tetragonal hafnium(IV) oxide, (100)-oriented surface, film 10.7 angstroms in thickness by DFT (PBEsol) => ionisation energy 5.71 eV
LaLuO3 (lanthanum lutetium oxide) (space group P3m1, no. 156), (11-20)-oriented surface, film 5.6 angstroms in thickness by DFT (PBE) => ionisation energy 4.13 eV
SnGeC2, neutral vacant C site (next to 2 Ge and 1 Sn) in a sheet, 32-atom simulation cell by DFT (PBE) => ionisation energy 4.39 eV
CdSnAs2 (space group R-3m), (11-20) surface, 4.0 Å film by DFT (PBEsol) => E_vac − E_CBM 3.98 eV [experiment: CdSnAs2 (I-42d): electron affinity = 4.9 eV]
RhO2 (space group P42/mnm), (001) surface, 6.2 Å film by DFT (PBEsol) => mean distance to the closest neighbouring atom 1.883 Å, slab thickness d between the centres of the outermost atoms 4.748 Å, separation of the closest pair of atoms 1.863 Å
zinc blende gallium bismide, (110)-oriented surface, film 9.0 angstroms in thickness by DFT (PBEsol) => E_vac − E_CBM 3.99 eV
Pb3La4 (space group I-43d, no. 220) by rev-vdW-DF2 => mean density of states in a window of roughly ±0.4 eV centred on E_F 0.689 states/eV per atom
Li3Ga2AlS3O3 (space group P1) by WC (remark: doubtful: the cell and its end members may not have kept one structure) => mixing energy relative to Li3Ga2AlO6 and Li3Ga2AlS6 in the C2/m structure 99.67 meV per atom
Sr2HfTiO6 (space group I4/m), Zr substituting for Ti, 1 in 4 by DFT (PBEsol) => a-axis lattice constant 5.631 Å, c-axis length 8.117 Å, average of the 6 shortest interatomic distances from the doping site 2.058 Å, volumetric strain based on volume per atom 2.004 %
NbC (columbium carbide) (space group F-43m, no. 216), (110)-oriented surface, film 10.2 angstroms in thickness by DFT (PBEsol) => mean distance to the closest neighbouring atom 2.037 Å, slab thickness d between the centres of the outermost atoms 8.537 Å, separation of the closest pair of atoms 2.006 Å
Al4As3P (space group P-43m, no. 215) by RPBE (remark: doubtful: it includes the strain energy of another functional's geometry) => mixing energy relative to AlP and AlAs in the F-43m structure 6.632 meV per atom
Bi2AlGa (space group P3m1, no. 156), (11-20)-oriented surface, film 11.2 angstroms in thickness by PBE+D3 => E_vac − E_CBM 3.85 eV
cotunnite-type CaH2 (space group Pnma), (010) surface, 7.1 Å film by hybrid DFT (HSE06) (remark: doubtful: the step to a band edge, which was taken from another method's bands, may not hold here) => E_vac − E_CBM 1.09 eV
ZnHgTe2 (space group P3m1, no. 156), (11-20)-oriented surface, film 6.8 angstroms in thickness by DFT (PBE) => E_surf 0.12 J/m^2
Si4C3Ge (space group Amm2, no. 38), neutral vacant Ge site, 32-atom host supercell, chemical potentials taken from the elemental phases by DFT (PBEsol) (remark: doubtful: it includes the strain energy of another functional's geometry) => E_form -0.90 eV
wulfenite (lead molybdenum oxide), (001)-oriented surface, film 9.2 angstroms in thickness by HSE06@PBE => ionisation energy 8.02 eV
CuK5Sb2 (space group R-3m, no. 166) by PBE0 => calculated energy band gap 2.18 eV
MoSi3C4 (space group P3m1, no. 156), (11-20)-oriented surface, film 4.6 angstroms in thickness by DFT (r2SCAN) => E_vac − E_CBM 4.97 eV
HfGeO4 (hafnium germanate) (space group Cmmm, no. 65), (100)-oriented surface, film 9.8 angstroms in thickness by DFT (PBE) (remark: doubtful: it includes the strain energy of another functional's geometry) => E_surf 0.90 J/m^2
cubic Heusler Mn3Ge, (110)-oriented surface, film 8.0 angstroms in thickness by PET-OMat-S (machine-learned potential) => E_surf 1.88 J/m^2
Cd6Se5Te (space group R3, no. 146), Cu atom occupying a Cd lattice site (site 3 of 4), on 1 of 12 sublattice sites by DFT-LDA => a-axis lattice constant 7.389 Å, c-axis length 20.92 Å, average of the 4 shortest interatomic distances from the doping site 2.414 Å, volumetric strain based on volume per atom -2.841 %
AlAgLi2 (space group F-43m, no. 216), neutral Ag-on-Li antisite defect (next to 4 Al and 4 Li), 32-atom host supercell, chemical potentials taken from the elemental phases by DFT (r2SCAN) (remark: doubtful) => E_form 0.07 eV
delafossite PdCoO2 (space group R-3m), neutral Pd vacancy, 28-atom cell by DFT (r2SCAN) (remark: doubtful) => mean density of states in a window of roughly ±0.4 eV centred on E_F 0.281 states/eV per atom
SnCd2Te3 (space group I4/mmm) by DFT (PBE) => average volume per atom 29.7 Å³ per atom